DFT results

* amorphous gallium zinc oxide with an atomic Ga:Zn ratio of 2:1, O atom (neighbours Ga at 1.82 Å (which has 4 O), Zn at 1.92 Å (4 O), Zn at 1.94 Å (5 O); 2.74 Å from the defect) at interstitial H (charge -1; as H on metal; nearest metals Ga at 1.6 Å, Ga at 2.7 Å, Zn at 2.8 Å, Zn at 3.0 Å and Ga at 3.0 Å): HSE06 on r²SCAN geometries (remark: such values missed their lab check; a learned potential made the glass; usually not the lowest form at this charge; includes a lasting rearrangement of the glass) quadrupole coupling C_Q of ¹⁷O 4.03 MHz, field-gradient asymmetry η 0.53
* a-In–Ga–Zn–O with cation ratio In:Ga:Zn = 3:2:1, O atom (bonded to 2 In and 1 Ga; to 2 In and 2 Ga without the defect; 3.64 Å from the defect) at interstitial H (charge -1; as a hydroxyl; nearest metals Ga at 2.5 Å, In at 2.7 Å, In at 2.9 Å, In at 2.9 Å and In at 3.0 Å): HSE06 on r²SCAN geometries (remark: such values missed their lab check; a learned potential made the glass; it may ionize in a larger cell; metals trap two of the electrons, and in HSE06 such forms are almost never as stable as charge +1; includes a lasting rearrangement of the glass) quadrupole coupling C_Q of ¹⁷O 5.90 MHz
* amorphous gallium zinc oxide with an atomic Ga:Zn ratio of 1:5, O atom (bonded to 1 Ga and 3 Zn; 3.15 Å from the defect) at interstitial H (charge -1; as H on metal; nearest metals Zn at 1.8 Å, Zn at 1.8 Å, Zn at 2.6 Å, Zn at 2.8 Å and Zn at 2.8 Å): HSE06 on r²SCAN geometries (remark: such values missed their lab check; a learned potential made the glass; usually not the lowest form at this charge) quadrupole coupling C_Q of ¹⁷O 1.96 MHz
* amorphous Ga-Zn oxide (Ga:Zn = 1:2), O atom (bonded to 1 Ga and 3 Zn at 1.85 to 2.23 Å), defect-free, quenched sample 4: r²SCAN (remark: such values missed their lab check; a learned potential made the glass) quadrupole coupling C_Q of ¹⁷O -1.94 MHz, field-gradient asymmetry η 0.41
* amorphous In-Ga oxide (In:Ga = 1:2), O atom (bonded to 2 In and 1 Ga; 3.10 Å from the defect) at an O vacancy with one H 3.4 Å away (charge +1; as H on metal; the missing O was bonded to 1 In and 3 Ga; the metals nearest to the vacant site are Ga at 1.8 Å, Ga at 2.0 Å, Ga at 2.2 Å, In at 2.7 Å and Ga at 3.3 Å): r²SCAN (remark: such values missed their lab check; a learned potential made the glass) quadrupole coupling C_Q of ¹⁷O 3.71 MHz, field-gradient asymmetry η 0.47
* a-In–Ga–Zn–O with cation ratio In:Ga:Zn = 3:1:1, O atom (bonded to 3 In and 1 Zn; 3.85 Å from the defect) at interstitial H (charge +1; as a hydroxyl; nearest metals In at 2.3 Å, In at 2.6 Å, In at 2.7 Å, In at 2.9 Å and In at 3.3 Å): LAK on r²SCAN geometries (remark: such values missed their lab check; a learned potential made the glass; includes a lasting rearrangement of the glass) quadrupole coupling C_Q of ¹⁷O -1.43 MHz
* amorphous gallium zinc oxide with an atomic Ga:Zn ratio of 5:1, O atom (bonded to 3 Ga at 1.84 to 1.94 Å), quenched sample no. 5, free of defects: r²SCAN (remark: such values missed their lab check; a learned potential made the glass) quadrupole coupling C_Q of ¹⁷O 5.43 MHz, field-gradient asymmetry η 0.41
* a-In–Ga–Zn–O with cation ratio In:Ga:Zn = 2:1:2, O atom (bonded to 2 In, 1 Ga and 1 Zn at 1.88 to 2.41 Å), quenched sample no. 7, free of defects: r²SCAN (remark: such values missed their lab check; a learned potential made the glass) quadrupole coupling C_Q of ¹⁷O 2.77 MHz, field-gradient asymmetry η 0.55
* amorphous indium zinc oxide with an atomic In:Zn ratio of 1:2, O atom (bonded to 2 In and 2 Zn; to 3 In and 2 Zn without the defect; 3.39 Å from the defect) at an O vacancy with two H 4.1 and 4.2 Å away (charge 0; as two H on metals; the missing O was bonded to 4 In; the metals nearest to the vacant site are In at 2.3 Å, In at 2.6 Å, In at 2.6 Å, In at 2.8 Å and Zn at 3.0 Å): LAK on r²SCAN geometries (remark: such values missed their lab check; a learned potential made the glass) quadrupole coupling C_Q of ¹⁷O 1.33 MHz
* amorphous In-Ga-Zn oxide (In:Ga:Zn = 2:1:3), O atom (bonded to 1 Ga and 3 Zn; 3.13 Å from the defect) at an O vacancy (charge 0; the missing O was bonded to 1 In and 2 Zn; nearest metals Zn at 1.2 Å, In at 1.8 Å, Zn at 2.5 Å, Zn at 3.3 Å and Zn at 3.3 Å): LAK on r²SCAN geometries (remark: such values missed their lab check; a learned potential made the glass) quadrupole coupling C_Q of ¹⁷O -2.31 MHz
* a-In–Ga–Zn–O with cation ratio In:Ga:Zn = 1:4:1, O atom (bonded to 2 In, 1 Ga and 1 Zn; 2.73 Å from the defect) at interstitial H (charge -1; as H on metal; nearest metals Ga at 1.6 Å, Zn at 1.8 Å, Ga at 2.8 Å, Ga at 2.9 Å and In at 3.1 Å): r²SCAN (remark: such values missed their lab check; a learned potential made the glass; usually not the lowest form at this charge; includes a lasting rearrangement of the glass) quadrupole coupling C_Q of ¹⁷O 2.80 MHz, field-gradient asymmetry η 0.33
* amorphous In-Ga-Zn oxide (In:Ga:Zn = 2:3:1), O atom (bonded to 1 In, 2 Ga and 1 Zn at 1.89 to 2.19 Å), defect-free, quenched sample 5: HSE06 on r²SCAN geometries (remark: such values missed their lab check; a learned potential made the glass) quadrupole coupling C_Q of ¹⁷O 4.37 MHz